DFT results

(001)-oriented scheelite LiLuF₄ surface, 10.5 Å film by HSE => theoretical direct band gap 8.924 eV [observed: bulk LiLuF4 (scheelite, I41/a): band gap = 10.4 eV (single crystal)]